First-principles data

Within r2SCAN, interstitial Ag in Bi2Mg4O9 (P-3c1) is found to have a volume that one added Ag atom takes up of 20.6 Å³ and a change of the cell's net moment with one Ag atom added of 0.00 μB.

Ag in an interstitial position in wurtzite aluminum nitride (P6_3mc) was studied in r2SCAN, where its volume that one added Ag atom takes up equals 21.2 Å³ and its change of the cell's net moment with one Ag atom added equals 0.00 μB.